PBEsol gives MgNb2Si2 (P4/mbm) a mean atomic volume of 16 Å3/atom.